Calculated properties

Task: estimate the r²SCAN result for Ti3W3Al2C4 (P3m1).
Answer: DOS within ~0.4 eV of EF 0.443 states/eV per atom